1. RuSi (Pm-3m), interstitial Ar atom (Ar$_{\mathrm{i}}$), Ar replaces Si and the displaced Si goes off-lattice (lowest-energy site), 8 Ru/7 Si neighbours, vs. Ar gas: r²SCAN+rVV10 on rescaled r²SCAN geometries (remark: not checked against measurements; the small cell strains the interstitial, raising its energy) dissolution energy neglecting zero-point vibrations 13.51 eV, solution energy E$_{sol}$ with r²SCAN ZPE 13.56 eV
2. Al(N(CH3)2)2(hfac) adsorbed on Al/Cu-terminated η2-CuAl(001) (axes b < c < a), hfac: hexafluoroacetylacetonate: rev-vdW-DF2 change in zero-point energy upon adsorption 0.01 eV, total net Bader charge summed over the adsorbate atoms -2.03 e, change in work function due to adsorption of one adsorbate per 1.48 nm² 0.20 eV, highest harmonic vibrational frequency of the adsorbate 3100 cm^-1
3. gas-phase dissociative ionization e⁻ + MnCp(CO)2(OH2) → MnCp(CO)(OH2) + CO⁺ + 2 e⁻: ωB97M-V//ωB97X-D3(BJ) (remark: not checked against measurements; the double hybrid and the other functionals disagree; a ground state's spin is unsure) thermochemical onset at 0 K 15.39 eV
4. Sn_6 adsorbed on TMS-functionalized α-cristobalite SiO$_2$(101) (2.4 O-TMS and 2.4 OH groups per nm²), minimum-energy configuration found, non-reacted with the surface: r²SCAN+rVV10 (remark: this method missed its lab check; may include a change of the surface itself; includes a change of depth between the clusters) binding energy relative to separate adsorbed clusters of 4 and 2 atoms (positive if bound) 3.76 eV
5. monoclinic HfO$_2$, Lu–Cu defect pair (Lu$_{\mathrm{Hf}}$–Cu$_{\mathrm{i}}$), charge 0, atom: Lu with 7 O at 2.20 to 2.30 Å and 1 Cu at 2.70 Å, part of the defect: r2SCAN ground-state Bader charge of Lu 2.17 e
6. Si$_3$Ge (space group P-4m2) in which Pb replaces 6.25% of the Ge atoms (7.5×10²⁰ cm⁻³), ordered alloy, neutral dopants in a periodic supercell, undoped r2SCAN lattice parameters, without SOC: TASK on r²SCAN geometries (remark: not checked against measurements) number of free carriers per dopant atom in the host bands 0.00
7. ZrSe$_2$-supported ZrSSe layer (Se-Zr-S bottom to top) in the registry halfway between AbC AcB and AbC BaC, anion positions in capital letters, lowest plane first, strained to remove the lattice mismatch: r²SCAN+rVV10 (remark: not checked against measurements) relative energy ΔE (reference: AbC AcB stacking) 13.92 meV per unit cell, interlayer distance between facing atomic planes 3.253 Å, electrostatic potential offset between vacuum plateaus (top minus bottom) 82.6 mV
8. abstraction reaction MoOCl$_3$ + SiCl$_3$ → MoOCl$_2$ + SiCl$_4$ in the gas phase: PBE0-D3(BJ)//ωB97X-D3(BJ) (remark: the same calculation in ωB97M-V missed its lab check on activation energies) enthalpic barrier at 298 K from infinitely separated reactants along the triplet reaction path -51.7 kJ/mol
9. amorphous oxide of In and Ga in the atomic ratio 2:1, O atom (bonded to 2 In and 2 Ga; 2.44 Å from the defect) at an O vacancy with one H 2.8 Å away (charge -1; as H on metal; the missing O was bonded to 2 In and 2 Ga; the metals nearest to the vacant site are In at 1.8 Å, Ga at 1.9 Å, In at 2.2 Å, Ga at 2.5 Å and Ga at 3.6 Å): r2SCAN (remark: such values missed their lab check; a learned potential made the glass; metals trap two of the electrons, and in HSE06 such forms are almost never as stable as charge +1; includes a lasting rearrangement of the glass) ¹⁷O quadrupolar coupling constant C_Q -2.94 MHz, asymmetry η$_Q$ of the quadrupole coupling tensor 0.71
10. C_i near SiO$_2$ on polar-face 4H-SiC (model 3), 5.4 Å into the 4H-SiC from interface 2, the C face, (000-1), of 4H-SiC against SiO2, bonded to 1 C + 2 Si at charge +2, bonded to 4 Si at charge -2, Fermi level at the VBM of 4H-SiC, against graphite: HSE06 (remark: one site in one model; the defect moves or rebonds away from this site; its depth differs with its charge; not checked against measurements) defect formation energy in charge state -2 12.12 eV
11. wurtzite ZnO (P63mc), Mn on Zn's site, neutral, 5 unpaired electrons, 1e20 defects/cm³, averaged over directions: r²SCAN + T-matrix and Boltzmann transport (remark: this method missed its lab check; leaves out scattering by the defect's spin or reorientation) κ$_{lat}$ at 300 K with boundary scattering (L = 20 nm) 10.8 W/mK, κ$_{lat}$ at 300 K with boundary scattering (L = 100 nm) 21.2 W/mK, κ$_{lat}$ at 300 K with boundary scattering (L = 1000 nm) 34.7 W/mK
12. amorphous Ga-Zn oxide (Ga:Zn = 2:1), O atom (bonded to 1 Ga and 3 Zn; 3.39 Å from the defect) at an O vacancy (charge 0; the missing O was bonded to 3 Ga; nearest metals Ga at 1.4 Å, Ga at 2.2 Å, Ga at 2.8 Å, Zn at 3.3 Å and Ga at 3.3 Å): r2SCAN (remark: not checked against measurements; a learned potential made the glass; with the core hole its sign may differ) initial-state chemical shift of the O 1s binding energy from its mean in the defect-free film 0.22 eV, change in the atom's initial-state O 1s binding energy on introducing the defect -0.19 eV
13. zinc-blende GaSb (F-43m), Te on Sb's site, charge +1, atom: Sb with 4 Ga at 2.64 to 2.67 Å, 4.3 Å from the defect: HSE06 ΔSCF on r²SCAN geometries (remark: such values missed their lab check, which had only other elements; one k-point can split like atoms by about 0.3 eV) ΔBE(Sb 3d) vs. defect-free bulk 0.23 eV
14. amorphous oxide of Ga and Zn in the atomic ratio 1:2, O atom (bonded to 3 Zn; 3.43 Å from the defect) at interstitial H (charge -1; as a hydroxyl; nearest metals Zn at 2.3 Å, Zn at 2.4 Å, Zn at 2.4 Å, Zn at 2.7 Å and Ga at 2.9 Å): r2SCAN (remark: not checked against measurements; a learned potential made the glass; it may ionize in a larger cell; metals trap two of the electrons, and in HSE06 such forms are almost never as stable as charge +1; includes a lasting rearrangement of the glass; without the cell's charged background, about 0.2 eV higher per unit of positive charge; with the core hole its sign may differ) initial-state chemical shift of the O 1s binding energy from its mean in the defect-free film -0.37 eV, change in the atom's initial-state O 1s binding energy on introducing the defect 0.13 eV
15. protolytic elimination of HCl from RhCl3 + PH3 to form Rh(PH2)Cl2 in the gas phase: PW6B95-D3(BJ)//ωB97X-D3(BJ) (remark: the same calculation in ωB97M-V missed its lab check on activation energies; a ground state's spin is unsure) enthalpic barrier at 298 K from infinitely separated reactants along the triplet reaction path -61.4 kJ/mol
16. wurtzite AlN (P63mc), K on Al's site, charge -1, spin 1/2, about Cs symmetry, nucleus: Al with 4 N at 1.88 to 1.90 Å, 3.2 Å from the atom with the most spin, mean of 2 alike: HSE06 (remark: the isotropic part lacks core polarization) smallest-magnitude principal value of the ²⁷Al hyperfine tensor 0.65 MHz, intermediate-magnitude principal value of the ²⁷Al hyperfine tensor 0.72 MHz, principal ²⁷Al hyperfine coupling of largest magnitude 2.27 MHz
17. Al$_3$O$_3$N with an amorphous structure, reaction Al-N + NH3 → Al-NH2 + H-N of one molecule with one Al-N bond, attack at Al with 2 O and 2 N nearest neighbors, breaking a typical 1.92 Å bond to N, which has 4 Al neighbors and bond angles of 100°, 101° and 113° with that bond: r²SCAN+rVV10 (remark: barely checked against measurements; a learned potential made the glass; other bonds change too; probably about 0.2 eV too low, to judge by coupled cluster on molecules; the search is unsure in glasses with a metal; includes the molecule's move from another atom, where it may react more easily) E$_a$ (from the molecule's lowest state next to the bond) 1.95 eV
18. the reaction Ru(chd)(CO)3* + O* → Ru(chd)(CO)2* + CO2* on Ru(10-15) precovered with 5.9 O per nm², 1.69 nm² cell, chd: 1,3-cyclohexadiene: r²SCAN+rVV10//rev-vdW-DF2 (remark: the same calculation in rev-vdW-DF2 missed its lab check on clean surfaces' barriers; the barrier may be far too high, as the path may not begin at the reactant's lowest pose; the layer rearranges into a higher form than its reference, and a lower one may exist; the search may have missed a lower arrangement of the layer; the clean surface was searched harder than the layer; it binds differently on the clean surface; the clean surface's cell may differ in width; the clean surface's value is doubtful) difference in gas-referenced transition-state energy between the covered and clean surfaces (covered − clean) 3.11 eV
19. Pt(465) slab (Fm-3m), vicinal to (111), no surface reconstruction: LDA on rescaled PBEsol geometries (remark: not checked against measurements) surface formation energy 2.15 J/m^2; vs measured: Pt (Fm-3m): mean surface energy 2.28 J/m² (solid at melting point)
20. gaseous Mo(NtBu)H, name: (tert-butylimido)hydridomolybdenum: G0W0@ωB97X-D3(BJ)//ωB97X-D3(BJ) (remark: not checked against measurements) ionisation energy of occupied level 19, counted from the highest, degenerate levels grouped 26.7 eV
21. the reaction BH3* → BH2* + H* on Mo(110) precovered with 10.7 O per nm², 1.12 nm² cell: RPBE//rev-vdW-DF2 (remark: the layer has a lower arrangement that the search missed; the layer rearranges into a higher form than its reference, and a lower one may exist; any barrier to entering the layer is left out) transition-state level on the energy profile, with the gas-phase reactant as zero -1.48 eV
22. zinc-blende ZnSe, As replacing Se (As$_{\mathrm{Se}}$), total magnetization (μB): 1 for q = 0, 0 for q = -1: HSE06 ε(0/-) − E$_v$ 0.57 eV, E$_c$ − ε(0/-) 1.85 eV; vs measured: ZnSe (F-43m): defect level above the valence band 105 meV (for As, acceptor, Se site, approximate), defect level above the valence band 110 meV (for As, acceptor)
23. single Mn adatom on monolayer WS$_2$: PBEsol (remark: the same calculation in r2SCAN+rVV10 missed its lab check on barriers; assumes that the spin changes freely along the path; functionals disagree on its spin) minimum activation energy for surface diffusion by hopping 0.587 eV
24. RhF$_6$* → RhF$_5$* + F* on Rh(111) precovered with 6.0 NH/nm², periodic surface cell of 1.01 square nanometres: rev-vdW-DF2 (remark: the layer rearranges into a higher form than its reference, and a lower one may exist) Rh-F separation at the saddle point for the dissociating bond 2.56 Å, magnitude of the TS imaginary frequency with the slab atoms held fixed 131 cm^-1, transition-state net Bader charge of the adsorbate -1.88 e, ZPVE correction to the forward barrier height -0.02 eV
25. hydroxylated α-Al2O3(0001), with 15.3 bridging OH per nm², C atom (in a molecule with no bond to the surface; bonded to 2 H, N and C; one of 8 alike) of intact adsorbed Hf(NEt2)4, coverage 0.73 per nm²: r²SCAN+rVV10 d_C-H 1.10 Å, d_C-N 1.46 Å, interatomic distance between bonded C atoms 1.53 Å, height z (z = 0 at the top heavy atom of the adsorbate-free surface) 3.1 Å
26. amorphous Al$_2$O$_3$/amorphous InGa$_3$Zn$_2$O$_8$ heterostructure, O atom (bonded to 3 Al at 1.78 to 1.83 Å; 4.1 Å from the defect's centre; 2.2 Å into the amorphous Al2O3 from the interface) at Sn on Ga's site with added H (charge 0; 1.1 Å into the amorphous InGa3Zn2O8 from the interface) in a stack: PBEsol ΔSCF on HSE06 geometries (remark: atoms' shifts narrowly missed their lab check; one small model of the interface) O 1s chemical shift from the average binding energy in the bulk-like region of the amorphous Al$_2$O$_3$ in the absence of the defect 0.15 eV, oxygen 1s chemical shift excluding final-state screening, referred to the average photoemission line inside the amorphous Al$_2$O$_3$ film without the defect 0.20 eV, O 1s CLS, screening part (ref. mean line inside defect-free a-Al$_2$O$_3$) -0.05 eV
27. MoF$_6$* → MoF$_5$* + F* on Cl-precovered, Si-terminated tetragonal MoSi$_2$(112) (6.5 Cl/nm²), periodic surface cell of 1.24 square nanometres: harmonic transition-state theory on r²SCAN+rVV10//rev-vdW-DF2 (remark: the same calculation in rev-vdW-DF2 missed its lab check on clean surfaces' barriers; the surface itself rearranges; the layer rearranges into a higher form than its reference, and a lower one may exist; may include a further rebuilding of the surface; may be too fast, as any rise to the separated fragments isn't counted) log10 k$_{fwd}$ (s⁻¹) at 200 °C 10.0, log10 k$_{fwd}$ (s⁻¹) at 300 °C 10.4, log10 k$_{fwd}$ (s⁻¹) at 400 °C 10.7
28. 4H-SiC (P63mc), P on Si's site next to interstitial F, 4H polytype, charge +1, spin 1/2, on the quasi-cubic site of Si, about C1 symmetry, nucleus: Si with 4 C at 1.87 to 1.89 Å, 4.39 Å from the atom with the most spin: DD-PBE0 on HSE06 geometries (remark: this charge is never the stable one) spin-up minus spin-down electron count in the atom's Voronoi cell 0.015 electrons
29. the aqueous equilibrium [Y(C2H6O7P2)(H2O)6]⁺ ⇌ [Y(C2H5O7P2)(H2O)6] + H⁺, ligand, in any protonation state: 1-hydroxyethane-1,1-diphosphonate: PBE0-D3(BJ)/SMD//B3LYP-D4 with 12 explicit outer waters (remark: the same calculation in ωB97M-V/SMD missed its lab check; the method's mean absolute error on like measurements is 2.2 log units) pKa (25 °C) 3.9
30. In-Ga-Zn oxide (amorphous, 3:1:2 metal atomic ratio), In atom (neighbours O at 2.06, 2.13, 2.19, 2.22 and 2.22 Å; nearest metal Ga at 3.04 Å; 1.96 Å from the defect) at an O vacancy (charge +2; the missing O was bonded to 2 In, 1 Ga and 1 Zn; nearest metals In at 2.0 Å, Ga at 2.1 Å, In at 2.6 Å, Zn at 2.8 Å and Zn at 3.2 Å): r²SCAN ΔSCF (remark: not checked against measurements; a learned potential made the glass; includes a lasting rearrangement of the glass; without the cell's charged background, about 0.2 eV higher per unit of positive charge) ΔBE(In 3d) relative to the In mean in the defect-free film 0.35 eV
31. low-density non-crystalline InGaZnO$_4$ (mass density 4.75 g/cm³), In atom (with a share of the trapped electrons; neighbours O at 2.11, 2.15, 2.15 and 2.17 Å; nearest metal Ga at 3.03 Å; 2.01 Å from the defect) at an O vacancy (charge 0; the missing O was bonded to 2 In and 1 Ga; nearest metals Ga at 1.4 Å, In at 2.0 Å, In at 2.0 Å, Ga at 3.1 Å and Zn at 3.1 Å): r2SCAN (remark: such values missed their lab check, which had only other elements; a learned potential made the glass) quadrupole coupling constant C_Q of ¹¹⁵In 258 MHz, asymmetry η$_Q$ of the quadrupole coupling tensor 0.32
32. diamond cubic Si (Fd-3m), As–F defect pair (As$_{\mathrm{Si}}$–F$_{\mathrm{i}}$), total magnetization (μB): 0 for q = +2, 1 for q = +1: HISS (remark: one charge is never the lowest (negative U); the pair isn't bound at some charges; such values missed their lab check) vertical emission energy for radiative electron capture at charge state +2 0.34 eV, vertical excitation energy from the defect level to the CBM, initial charge state +1 0.76 eV, vertical transition energy for radiative hole capture, initial charge state +1 0.66 eV, vertical valence-band-to-defect transition energy, initial charge +2 1.09 eV